Calculated properties

- wurtzite ZnO, Sb at the Zn position, charge +2, spin 1/2, about C3v symmetry, nucleus: Zn with 4 O at 1.93 to 2.09 Å, 3.35 Å from the atom with the most spin, mean of 3 alike: r²SCAN on HSE06 geometries (remark: this charge is never the stable one; the isotropic part lacks core polarization) ⁶⁷Zn isotropic hyperfine interaction A_iso 0.81 MHz, ⁶⁷Zn dipolar hyperfine coupling T (A∥ = a_iso + 2T) 0.34 MHz